{"compound": "wurtzite GaN", "space_group": "P6₃mc", "system": "(Mn_Ga–V_Ga) defect complex, charge -2, spin 3/2, about Cs symmetry, nucleus: Ga with 4 N at 1.94 to 1.95 Å, 3.2 Å from the atom with the most spin, mean of 2 alike, the lower in isotropic coupling's size of 2 such", "method": "r2SCAN on HSE06 geometries", "remark": "may be spin-contaminated", "CQ(⁶⁹Ga) [MHz]": -1.51, "site spin magnetisation (Voronoi-cell integration) [electrons]": 0.008}
{"compound": "Cl-covered Si(100)-p(2×1) with all dimers doubly occupied (one Cl per dimer Si)", "system": "C atom (in C2H2; bonded to H and C, and to Cl of the surface) of reacted C2H2 (turned into C2H2Cl (with Cl from the slab, on Si)), coverage = 0.85/nm2", "method": "r2SCAN ΔSCF on r2SCAN+rVV10 geometries", "remark": "not checked against measurements; other products may be lower; less sure, as electrons probably drifted into a level that the hole pulls down", "C 1s core-level shift (CLS) referenced to the C with H and C as bonded neighbors in isolated gas-phase C₂H₂ [eV]": -0.58, "final-state effect on the C 1s CLS relative to gaseous C₂H₂ (C bonded to H and C) [eV]": -3.02}
{"compound": "TaN", "space_group": "P-62m", "system": "Ni migration by the vacancy mechanism, on Ta's site, paired with a vacancy of Ta, rich limits set by the pure elements or spontaneous vacancies, ignoring other compounds", "method": "r²SCAN", "remark": "this method missed its lab check; may not be converged with the cell's size; diffusion in real samples may be far faster", "Q with thermal equilibrium vacancies (Ta-rich limit) [eV]": 6.42, "Q with thermal equilibrium vacancies (N-rich limit) [eV]": 3.72}
{"compound": "alpha-quartz SiO2", "space_group": "P3221", "system": "F on O's site next to a vacancy of O, net spin 0 μB at charge +3 and 1 μB at charge +2, in a metastable form at charge +2", "method": "HISS", "remark": "one charge is never the lowest (negative U); the pair isn't bound at some charges; an unsure charge correction; such values missed their lab check", "vertical absorption energy for exciting an electron from the defect at charge +2 to the conduction band [eV]": 7.42, "Eem for hole capture at q = +2 (vertical, if radiative) [eV]": 1.56}
{"compound": "amorphous In-Ga-Zn oxide (In:Ga:Zn = 3:1:2)", "system": "hydroxyl's H at interstitial H (charge +1)", "method": "LAK on r2SCAN geometries", "remark": "such values missed their lab check, which had only other elements; a learned potential made the glass; some sites aren't minima in HSE06; some sites include a lasting rearrangement of the glass", "avg. absolute ²H QCC (C_Q, 29 sites) [MHz]": 0.239, "smallest absolute ²H quadrupole coupling constant C_Q among 29 sites [MHz]": 0.099, "²H quadrupole coupling e²qQ/h (C_Q), largest magnitude among 29 sites [MHz]": 0.306, "1σ variation over 29 sites in the unsigned ²H NMR quadrupolar coupling C_Q [MHz]": 0.050, "mean magnitude of the ²H quadrupolar coupling constant C_Q over the 9 sites whose O is bonded to 2 In and 1 Zn [MHz]": 0.237}
{"compound": "an extra Zr atom in amorphous NbN", "system": "relaxed from the largest voids, mean over sites", "method": "r²SCAN", "remark": "a learned potential made the glass", "QTAIM charge of Zr at the saddle point of the hop with the smallest migration barrier [e]": 1.90, "Bader volume of Zr at the saddle point of the lowest-barrier hop [Å3]": 12.7, "on-site magnetic moment of zirconium at the saddle point of the lowest-activation-energy hop [Bohr magnetons]": 0, "nearest-neighbor distance of Zr at the saddle point of the lowest-barrier hop [Å]": 2.11}
{"compound": "(001)-oriented polar orthorhombic Hf₀.₅Zr₀.₅O₂ (space group Pca2_1) between short-circuited (110)-oriented tungsten electrodes", "system": "8-cation-plane film, ordered cation arrangement, bcc W electrodes strained in-plane to match the film, sharp interfaces, single domain, P referenced to the cubic fluorite phase and pointing up, H interstitial between cation planes 6 and 7 counted from the bottom, 1 per 79 Å², charge-neutral supercell", "method": "r2SCAN+rVV10", "remark": "not checked against measurements", "formation energy of the added H, relative to H₂ at 0 K, uncorrected [eV]": 0.90, "number of electrons accepted from the defect by the atoms of the bottom electrode itself, from Bader charge analysis": 0.07, "Bader electron transfer from the defect to the top electrode atoms": 0.13, "Bader charge of the added H [e]": 0.59}
{"compound": "reaction Ti(CH3)2Cp2* → Ti(CH3)Cp2* + CH3* on Si-terminated C54-TiSi2(111) precovered with 13.2 H per nm²", "system": "cell cross-section 1.82 nm^2", "method": "RPBE//rev-vdW-DF2", "remark": "the surface itself rearranges; the layer rearranges into a lower form than its reference; the layer has a lower arrangement that the search missed; counts from the reactant's rearranged layer; the top may be too high, as its layer is in a higher form than the reactant's; the search may have missed a lower arrangement of the layer; may include a further rebuilding of the surface; only an estimate, as no saddle converged; the reactant is unbound in this method, so this means little", "intrinsic activation energy of the surface step, from the adsorbed reactant [eV]": 0.77}